First-principles data

Calculations on the lead magnesium neptunium oxide Pb2MgNpO6 (No. 12) with r2SCAN+U yield a net moment of 0.00 μB per atom.
With r²SCAN, we obtain for the barium cobalt iridium germanide BaCoIrGe2 (No. 119) a net moment of 0.00 μB per atom.
Calculations on K3Sc2PuS6 (C2/m) with r²SCAN yield a net moment of 0.00 μB per atom.
Calculations on the scandium vanadium oxide Sc3VO (No. 123) with r²SCAN yield a net moment of 0.00 μB per atom.
With r2SCAN+rVV10, we obtain for Rb5V2S6 (C2/c) a net moment of 0.00 μB per atom.
Calculations on Zr2FeSi2 (Immm) with r²SCAN yield a net moment of 0.00 μB per atom.
Calculations on the yttrium manganese copper carbide Y2Mn4Cu3C3 (No. 15) with r²SCAN yield a net moment of 0.00 μB per atom.
Calculations on GaMo4Se4S4 (F-43m) with r²SCAN yield a net moment of 0.08 μB per atom.
Calculations on intermetallic Sc3TaMn8 (No. 1) with r²SCAN yield a net moment of 0.01 μB per atom.
Calculations on Na3Zn2RuO6 (C2/m) with r²SCAN yield a net moment of 0.00 μB per atom.
With r2SCAN+rVV10, we obtain for the rubidium neptunium plutonium sulfide Rb3NpPu2S6 (No. 12) a net moment of 1.17 μB per atom.
Calculations on trigonal Fe3B7O13F boracite with r2SCAN+U yield a net moment of 0.00 μB per atom.
Calculations on Co13Ir2 (P-1) with r²SCAN yield a net moment of 1.75 μB per atom.
Calculations on Tl2Cr2SnS6 (P-31m) with r²SCAN yield a net moment of 0.00 μB per atom.
With r²SCAN, we obtain for Sc2Co5P3 (Cmc21) a net moment of 0.29 μB per atom.
Calculations on BaCaF (P4/nmm) with r2SCAN+rVV10 yield a net moment of 0.00 μB per atom.
With r²SCAN, we obtain for the palladium gold oxide PdAuO2 (No. 194) a net moment of 0.00 μB per atom.
With r2SCAN+U, we obtain for Np2O(PO4)2 (No. 64) a net moment of 0.00 μB per atom.
With r²SCAN, we obtain for the barium strontium copper fluoride BaSr2CuF8 (No. 2) a net moment of 0.08 μB per atom.
With r2SCAN+U, we obtain for the potassium cobalt oxide K3Co2O4 (No. 15) a net moment of 0.33 μB per atom.
Calculations on CeCo4B4 (P42/nmc) with r²SCAN yield a net moment of 0.00 μB per atom.
Calculations on the calcium plutonium chloride CaPuCl6 (No. 148) with r2SCAN+rVV10 yield a net moment of 0.50 μB per atom.
Calculations on Tl5MnCl8 (Cmmm) with r2SCAN+U+rVV10 yield a net moment of 0.00 μB per atom.
With r²SCAN, we obtain for intermetallic HfTi2Zn9 (No. 166) a net moment of 0.00 μB per atom.